Simulation summary

According to HSE06, Ag3AuZn2O8 [P-1] has a calculated smallest direct gap of 2.292 eV.
According to HSE06, AgNaIn₂Te₄ [I4̄] has a calculated smallest direct gap of 1.434 eV.
At the DD-RSH-CAM level, beta-O [R-3m] shows a net moment of 1.00 μB per atom.
According to PET-OMat-S (machine-learned potential), CGe11Si2 [R3m] has an energy of formation of 0.20 eV per atom.
According to SevenNet-l3i5 (machine-learned potential), Zr2FeAs2 [P63/mmc] (remark: doubtful: it relaxed to a cell whose proportions differ from the given one's by over 8%; without LO-TO splitting) has a top optical phonon of 302 cm⁻¹.
At the HSE06 level, ReSTe [F4̄3m] (+3% biaxial strain in the (111) plane, other dimensions held) shows a calculated smallest direct gap of 0.882 eV.
According to EAM (force field), Mo₃Co₃Cu [R3m] (at 8 GPa) has a volume of 13.1 Å³ per atom.
According to rSCAN, MnN2S2 [P-3m1] has a largest spin moment on one atom of 3.150 μB.
According to B1WC, RuAgF₆ [P3̄1c] has a calculated band gap of 2.50 eV.
At the PBEsol level, Hg3CdS4 [Amm2] shows a bulk modulus of 60 GPa.
At the HSE06 level, YGe₃ [Cmcm] (at 2 GPa) shows an elastic Debye temperature of 381.8 K.
At the LDA level, HgSnSTe [P4/mmm] (at 2 GPa) shows a calculated band gap of 0.00 eV.
At the rev-vdW-DF2 level, Pt₅PbP [P4/mmm] shows a density of states within about 0.2 eV of the Fermi level of 0.342 states/eV per atom.
At the r2SCAN+rVV10 level, MgSnSi2O6 [R3] (R3 order with 100% unlike pairs) shows a lattice constant a of 4.726 Å, a lattice constant c of 19.86 Å, a density of 3.828 g/cm³ and a mean distance to the nearest neighbour of 1.821 Å.
At the TPSS level, ψ-Au₃In₂ shows a density of states within about 0.2 eV of the Fermi level of 0.274 states/eV per atom.
At the HLE17 level, Sr₂CuSb₂O₈ [C2/m] (on the lattice of Sr2CuP2O8) shows a net moment of 0.08 μB per atom.